Computed values

compound & symmetry & method & theoretical minimum direct band gap [eV] \\
\hline
Si2O3Cl2 & C2 & HSE06 hybrid DFT & 7.31 \\